{"compound": "Ce-substituted Pca2₁ HfO2, 12.5% of cation sites", "system": "Hf28Ce4O64 SQS supercell, one configuration, matched to the polar phase's (111) plane at +2% biaxial strain, own lowest-energy orientation", "method": "r2SCAN+rVV10", "Bader charge of Ce (average) [e]": 2.41, "Bader charge of Hf (average) [e]": 2.73, "Bader charge of O (average) [e]": -1.35}
{"compound": "non-polar orthorhombic (Pbcn) HfO2 with Ce on 6.25% of the cation sites", "system": "clamped to the polar phase's (001) plane at +1% biaxial strain, in its own lowest orientation, one quasi-random Hf30Ce2O64 cell", "method": "r2SCAN+rVV10", "Bader charge of Ce (average) [e]": 2.44, "Bader charge of Hf (average) [e]": 2.75, "Bader charge of O (average) [e]": -1.36}